{"compound": "SiH3F adsorbed on Si-terminated C54-TiSi2(111)", "method": "rev-vdW-DF2", "remark": "some starts fell apart, so it may be short-lived", "shortest bond between an Si atom of the adsorbate and an Si atom of the surface [angstrom]": 2.80, "d_min(Si–Ti), adsorbate Si to surface Ti [angstrom]": 2.80, "d_min(H–Ti), adsorbate H to surface Ti [angstrom]": 1.84, "fluorine–silicon bond length in the adsorbate [angstrom]": 1.63, "d_max(Si-H) within the adsorbate [angstrom]": 1.68}